{"formula": "YSc2MgCu4", "sg": "R-3m", "xc": "r2SCAN", "CIE 1976 lightness": 76, "color coordinate a*": 3, "color parameter b*": 9, "CIELAB chroma C*": 10}
{"formula": "Ta2Nb3C4", "sg": "C2/m", "xc": "r2SCAN", "CIE 1976 lightness": 77, "color coordinate a*": 2, "color parameter b*": 3, "CIELAB chroma C*": 3}
{"formula": "CaCo₂Ga", "sg": "R-3m, #166", "xc": "r2SCAN", "CIE 1976 lightness": 75, "color coordinate a*": 1, "color parameter b*": 3, "CIELAB chroma C*": 3}
{"formula": "Zr6ON2", "sg": "Pnnm", "xc": "r2SCAN", "CIE 1976 lightness": 73, "color coordinate a*": 1, "color parameter b*": 2, "CIELAB chroma C*": 2}
{"formula": "AgAlZn", "sg": "P3m1, #156", "xc": "r2SCAN", "CIE 1976 lightness": 91, "color coordinate a*": 0.00, "color parameter b*": 2, "CIELAB chroma C*": 2}
{"formula": "Ag₄Ba₂Bi₃Sb", "sg": "P-4m2, #115", "xc": "r2SCAN+rVV10", "CIE 1976 lightness": 72, "color coordinate a*": -1, "color parameter b*": -4, "CIELAB chroma C*": 4}
{"formula": "Al₂Ba₂Mg", "sg": "C2/m, #12", "xc": "r2SCAN", "CIE 1976 lightness": 77, "color coordinate a*": -1, "color parameter b*": -1, "CIELAB chroma C*": 1}
{"formula": "Rh₃Sc₂Si₃Zr", "sg": "Amm2, #38", "xc": "r2SCAN", "CIE 1976 lightness": 74, "color coordinate a*": 2, "color parameter b*": -2, "CIELAB chroma C*": 2}
{"formula": "Ag₃SSe", "sg": "C2/m, #12", "xc": "r2SCAN", "CIE 1976 lightness": 56, "color coordinate a*": 11, "color parameter b*": 2, "CIELAB chroma C*": 11}
{"formula": "DyCu3Mn4O12", "sg": "Im-3", "xc": "r2SCAN+U", "CIE 1976 lightness": 55, "color coordinate a*": 4, "color parameter b*": -8, "CIELAB chroma C*": 9}
{"formula": "Ga₄Zn₂Zr₃", "sg": "C2/m, #12", "xc": "r2SCAN", "CIE 1976 lightness": 75, "color coordinate a*": 0.00, "color parameter b*": 3, "CIELAB chroma C*": 3}
{"formula": "Au₄Sr₃Zn₄", "sg": "Immm, #71", "xc": "r2SCAN", "CIE 1976 lightness": 83, "color coordinate a*": 4, "color parameter b*": 0.00, "CIELAB chroma C*": 4}
{"formula": "Zr2MoRh", "sg": "Fm-3m", "xc": "r2SCAN", "CIE 1976 lightness": 78, "color coordinate a*": 7, "color parameter b*": -2, "CIELAB chroma C*": 7}
{"formula": "HfRh₂Si₂", "sg": "I4/mmm, #139", "xc": "r2SCAN", "CIE 1976 lightness": 78, "color coordinate a*": 0.00, "color parameter b*": 9, "CIELAB chroma C*": 9}
{"formula": "Nb₂Pd₉Sc", "sg": "I4/mmm, #139", "xc": "r2SCAN", "CIE 1976 lightness": 80, "color coordinate a*": -1, "color parameter b*": -2, "CIELAB chroma C*": 2}
{"formula": "Ge₄Ni₂Zr₃", "sg": "C2/m, #12", "xc": "r2SCAN", "CIE 1976 lightness": 77, "color coordinate a*": -1, "color parameter b*": 4, "CIELAB chroma C*": 4}
{"formula": "CuSiTb", "sg": "P6₃/mmc, #194", "xc": "r2SCAN", "CIE 1976 lightness": 74, "color coordinate a*": 9, "color parameter b*": 20, "CIELAB chroma C*": 22}
{"formula": "Ga₃Mg₉Sr", "sg": "C2/m, #12", "xc": "r2SCAN", "CIE 1976 lightness": 90, "color coordinate a*": 0.00, "color parameter b*": 0.00, "CIELAB chroma C*": 0.00}
{"formula": "Al₁₆Co₃Sc₄", "sg": "P4/mmm, #123", "xc": "r2SCAN", "CIE 1976 lightness": 79, "color coordinate a*": -1, "color parameter b*": 3, "CIELAB chroma C*": 3}
{"formula": "La₄NS₂Se", "sg": "P2/m, #10", "xc": "r2SCAN", "CIE 1976 lightness": 43, "color coordinate a*": 33, "color parameter b*": -5, "CIELAB chroma C*": 33}
{"formula": "Al₂Au₇Cu", "sg": "I4/mmm, #139", "xc": "r2SCAN", "CIE 1976 lightness": 91, "color coordinate a*": -1, "color parameter b*": 12, "CIELAB chroma C*": 12}
{"formula": "GaIr₄TiZn₂", "sg": "P4/mmm, #123", "xc": "r2SCAN", "CIE 1976 lightness": 75, "color coordinate a*": -1, "color parameter b*": -4, "CIELAB chroma C*": 5}
{"formula": "Ge₂Mg₂Pt₃", "sg": "R3m, #160", "xc": "r2SCAN", "CIE 1976 lightness": 78, "color coordinate a*": 2, "color parameter b*": 12, "CIELAB chroma C*": 12}
{"formula": "Ge₆Ni₇Sc₄", "sg": "Im-3m, #229", "xc": "r2SCAN", "CIE 1976 lightness": 76, "color coordinate a*": -1, "color parameter b*": 4, "CIELAB chroma C*": 5}
{"formula": "Ag₅Ca₂Pt₅", "sg": "Pmmm, #47", "xc": "r2SCAN", "CIE 1976 lightness": 81, "color coordinate a*": 0.00, "color parameter b*": 3, "CIELAB chroma C*": 3}
{"formula": "AgCuPt", "sg": "P3m1, #156", "xc": "r2SCAN", "CIE 1976 lightness": 83, "color coordinate a*": 1, "color parameter b*": 5, "CIELAB chroma C*": 5}
{"formula": "AgF₆Po", "sg": "Fm-3m, #225", "xc": "r2SCAN", "CIE 1976 lightness": 43, "color coordinate a*": 52, "color parameter b*": 69, "CIELAB chroma C*": 87}
{"formula": "Au₅Ga₂La", "sg": "Immm, #71", "xc": "r2SCAN", "CIE 1976 lightness": 83, "color coordinate a*": -1, "color parameter b*": 10, "CIELAB chroma C*": 10}
{"formula": "Lu₃PdRu₂", "sg": "P4/mmm, #123", "xc": "r2SCAN", "CIE 1976 lightness": 75, "color coordinate a*": 5, "color parameter b*": 11, "CIELAB chroma C*": 12}
{"formula": "Pb₃Sr₅", "sg": "I4/mcm, #140", "xc": "r2SCAN", "CIE 1976 lightness": 79, "color coordinate a*": -2, "color parameter b*": 1, "CIELAB chroma C*": 3}
{"formula": "Ga₂Mg₄N", "sg": "I4₁/amd, #141", "xc": "r2SCAN", "CIE 1976 lightness": 80, "color coordinate a*": -2, "color parameter b*": -3, "CIELAB chroma C*": 3}
{"formula": "CoFe₃", "sg": "Cmcm, #63", "xc": "r2SCAN", "CIE 1976 lightness": 78, "color coordinate a*": 0.00, "color parameter b*": 2, "CIELAB chroma C*": 2}